First-principles data

Al4 Cd1 P4 Se1 (space group R3m) by mBEEF => harmonic average of the effective mass of holes over crystal directions 0.507 mₑ
B2 NiMn, [110] axis strained uniaxially by -0.8% by rSCAN => density of states within about 0.2 eV of the Fermi energy 0.548 states/eV per atom, mean Fermi velocity ⟨v_F⟩ 4.120 10⁵ m/s, spin polarization around the Fermi energy -41.42 %, max. atomic spin moment m_s 3.842 μ_B
Mn₂CoGa intermetallic (space group F4̄3m), ε_biax = +2.4% in the (111) plane by WC => density of states within about 0.2 eV of the Fermi energy 1.126 states/eV per atom, mean Fermi velocity ⟨v_F⟩ 2.093 10⁵ m/s, spin polarization around the Fermi energy -38.65 %, max. atomic spin moment m_s 3.088 μ_B
RhZr₂ intermetallic (space group I4/mcm) by PET-OMAD-S (machine-learned potential) => formation enthalpy -0.57 eV/atom
AgSc₂In intermetallic (space group P4/mmm) by LAK (remark: doubtful: it includes the strain energy of another functional's geometry) => formation enthalpy -0.31 eV/atom
cesium lithium indium chloride (Cs₂LiInCl₆) (space group P3̄m1) by r2SCAN-L => formation enthalpy -1.89 eV/atom
Al1 N3 P3 Sb5 (space group P3m1) by LAK (remark: doubtful: the gap is so narrow that the bands may be inverted) => harmonic average of the effective mass of holes over crystal directions 0.768 mₑ
Cd1 Mg5 S5 Se1 (space group P3m1) by DFT (PBEsol) (remark: without LO-TO splitting) => maximum zone-center phonon frequency (no LO-TO splitting) 393 cm^-1
sodium hexafluorohafnate (Na₂HfF₆) (space group P6̄2m) by BLYP => mean atomic volume 11.9 Å3/atom
cesium barium iridium hydride (CsBaIrH₆) (space group F4̄3m) by PET-OMat-S+D3(BJ) (machine-learned potential) (remark: without LO-TO splitting) => maximum zone-center phonon frequency (no LO-TO splitting) 1982 cm^-1
Fe₃In intermetallic (space group Pm3̄m) by r2SCAN meta-GGA => formation enthalpy 0.14 eV/atom
Ag1 N2 P1 (space group I4̄2d), at 16 GPa by PET-OMAD-S (machine-learned potential) => mean atomic volume 10.2 Å3/atom
rhodium cobalt phosphide (RhCoP) (space group P4/nmm) by HSE06 hybrid DFT => lowest ω_opt(Γ) (< 0 if imaginary) 110.9 cm^-1
MgSc₂Sn intermetallic (space group P4/mmm) by r2SCAN meta-GGA => ρ 4.355 g cm⁻³, average nearest-neighbour interatomic distance 3.130 Å, a 4.539 Å, lattice parameter c 4.310 Å, average distance from the Sn site to its 12 nearest neighbors 3.157 Å
cobalt aluminum germanide (Co₂AlGe₂) (space group P3̄m1), ε_biax = +1% in the (0001) plane by DFT (PBEsol) => mean atomic volume 13.4 Å3/atom
K2Li2TiTe4 (space group C222) by PBEsol+DMFT => largest persistent d-electron local moment in the paramagnet 0.031 μ_B, largest instantaneous d-shell magnetic moment 1.558 μ_B